At the hybrid DFT (HSE06) level, a (100)-oriented surface of YHOSe in P2_1/m (10.3 Å thin film) shows a CBM depth below vacuum of 2.54 eV.
At the SOGGA level, a free-standing 2D crystal of HfSnPtSe6 in R3 (number of layers: 2) shows a CBM depth below vacuum of 4.84 eV.
At the DFT-PBEsol level, a (100)-oriented surface of ZrNbNO3 in P2_1 (10.0 Å thin film) shows a CBM depth below vacuum of 4.47 eV.
At the DFT (r2SCAN) level, a (100)-oriented surface of Na2SrCoO4 in I-4 (14.2 Å thin film) shows a CBM depth below vacuum of 4.88 eV.
At the DFT (LDA) level, the (11-20) surface of CsNa5Bi2 in P3m1 (5.4 Å film) shows a CBM depth below vacuum of 1.94 eV.
At the r²SCAN+rVV10 level, a (010)-oriented surface of Ca2HfPbO6 in P2_1/c (11.6 Å thin film) shows a CBM depth below vacuum of 4.11 eV.
At the DFT (r2SCAN) level, a (11-20)-oriented surface of SrAuAs in P-6m2 (4.4 Å thin film) shows a CBM depth below vacuum of 2.90 eV.
At the DFT (LDA) level, the (11-20) surface of Mg2SeTe in R3m (15.3 Å film) shows a CBM depth below vacuum of 3.86 eV.
At the hybrid DFT (HSE06) level, a (110)-oriented surface of NaO in Cmce (6.4 Å thin film) shows a CBM depth below vacuum of 0.98 eV.
According to DFT (r2SCAN), a (100)-oriented surface of CsNa2CuS2 in I4/mmm (9.9 Å thin film) has a CBM depth below vacuum of 1.74 eV.
According to HSEsol, a free-standing 2D crystal of Pd2Se3 in Cmcm (number of layers: 3) has a CBM depth below vacuum of 4.38 eV.
According to DFT-PBEsol, a (0001)-oriented surface of Na3ScBr6 in P-31c (6.5 Å thin film) has a CBM depth below vacuum of 2.92 eV.
According to HSE06+D3, a free-standing 2D crystal of Sb2SSe2 in R-3m (number of layers: 2) has a CBM depth below vacuum of 4.80 eV.
At the DFT-PBEsol level, a (001)-oriented surface of LaAl3O6 in C2/c (8.2 Å thin film) shows a CBM depth below vacuum of 2.90 eV.
At the DFT (r2SCAN) level, a (001)-oriented surface of LuNbO4 in C2/m (13.5 Å thin film) shows a CBM depth below vacuum of 4.12 eV.
At the hybrid DFT (HSE06) level, a (100) surface slab of Sr2NiO3Cl (thickness ~8 Å, Mn replacing the outermost Ni atoms) shows a CBM depth below vacuum of 4.20 eV.
According to EV93, a free-standing 2D crystal of RhTeBr in P2_1/m (number of layers: 4) has a CBM depth below vacuum of 4.93 eV.
At the hybrid DFT (HSE06) level, a (010)-oriented surface of K2Li2ThS4 in C2/m (8.2 Å thin film) shows a CBM depth below vacuum of 2.52 eV.
According to DFT-PBEsol, a (11-20)-oriented surface of Sr2AsI in R-3m (18.2 Å thin film) has a CBM depth below vacuum of 2.39 eV.
According to rMS-RPBEl, a (100)-oriented surface of SnGe2 in C2/m (9.0 Å film with H-terminated surfaces) has a CBM depth below vacuum of 3.93 eV.
At the hybrid DFT (HSE06) level, a (11-20)-oriented surface of SrAuP in P6_3/mmc (4.3 Å thin film) shows a CBM depth below vacuum of 2.49 eV.
According to DFT-PBEsol, a (11-20)-oriented surface of Na2ThF6 in P-31m (11.3 Å thin film) has a CBM depth below vacuum of 1.82 eV.
At the DFT (LDA) level, a (010)-oriented surface of CaLaCuTe3 in P2_1/m (8.6 Å thin film) shows a CBM depth below vacuum of 3.60 eV.
At the hybrid DFT (HSE06) level, a (100)-oriented surface of In4GaP5 in I-4m2 (6.1 Å thin film) shows a CBM depth below vacuum of 4.49 eV.
According to EV93, a (100)-oriented surface of LaY4P5 in Immm (8.0 Å thin film) has a CBM depth below vacuum of 3.17 eV.
Experiment gives ZnTe (F-43m) an electron affinity of 3.5 eV (300 K). At the DFT-PBEsol level, a (110)-oriented surface of cubic ZnTe (8.6 Å thin film) shows a CBM depth below vacuum of 3.33 eV.
At the hybrid DFT (HSE06) level, a (100)-oriented surface of Sr3V2O8 in C2 (4.4 Å thin film) shows a CBM depth below vacuum of 1.35 eV.
At the DFT (r2SCAN) level, a (100)-oriented surface of BaMgS2 in Pnma (10.7 Å thin film) shows a CBM depth below vacuum of 3.40 eV.
At the DFT-PBEsol level, a (100)-oriented surface of MgHg2Zn2Se5 in I-4m2 (4.2 Å thin film) shows a CBM depth below vacuum of 3.90 eV.
At the DFT (r2SCAN) level, a (010)-oriented surface of sanguite (KCuCl3) in P2_1/c (13.7 Å thin film) (remark: not the ground state) shows a CBM depth below vacuum of 4.85 eV.
According to WC, a (100)-oriented surface of Bi2Se3 in P2_1/m (21.7 Å thin film) has a CBM depth below vacuum of 4.61 eV.
At the DFT (r2SCAN) level, a (100)-oriented surface of RbAuS2 in Cmcm (14.2 Å thin film) shows a CBM depth below vacuum of 3.81 eV.